r²SCAN predicts that monoclinic Ta4Mo2Ga3C3 [C2/c] has a DOS at the Fermi level (SOC included) of 0.41 per eV per atom.